Simulation summary

| Compound | Space group | Case | Theory | Result |
|---|---|---|---|---|
| RbNa2P | Fm-3m | - | MACE-MPA-0 (machine-learned potential) | lowest optical phonon frequency at Γ (imaginary shown as negative) 100.5 cm⁻¹ |
| NaBrF2 | P6_3/mmc | - | DFT (PBEsol) | lowest optical phonon frequency at Γ (imaginary shown as negative) -39.48 cm⁻¹; average electronic part of the relative permittivity 2.443; orientationally averaged refractive index in the long-wavelength limit 1.563 |
| ordered K2Te0.5Se0.5 | P4/mmm | on the lattice of Rb4TeSe | vdW-DF3-opt2 | lowest optical phonon frequency at Γ (imaginary shown as negative) 55.82 cm⁻¹ |
| ordered BaGa0.5Al0.5 | R3m | +3% biaxial strain in the (0001) plane | PET-OMat-S (machine-learned potential) | lowest optical phonon frequency at Γ (imaginary shown as negative) 42.36 cm⁻¹ |
| LiBiOSe | P4/nmm | -2.25% biaxial strain in the (001) plane | DFT (PBEsol) | lowest optical phonon frequency at Γ (imaginary shown as negative) 63.61 cm⁻¹; average electronic part of the relative permittivity 8.699; orientationally averaged refractive index in the long-wavelength limit 2.949; birefringence n∥ − n⊥ relative to the optic axis -0.303 |
| LiTaRuPb | F-43m | - | DFT (PBEsol) | lowest optical phonon frequency at Γ (imaginary shown as negative) 134.0 cm⁻¹; average electronic part of the relative permittivity 23.87; orientationally averaged refractive index in the long-wavelength limit 4.886; birefringence n∥ − n⊥ relative to the optic axis 0.000 |
| BaCdAu2Zn | F222 | - | hybrid DFT (HSE06) | lowest optical phonon frequency at Γ (imaginary shown as negative) 48.27 cm⁻¹ |
| PtNi | R-3m | -0.5% biaxial strain in the (11-20) plane | MEAM (force field) | lowest optical phonon frequency at Γ (imaginary shown as negative) 140.2 cm⁻¹ |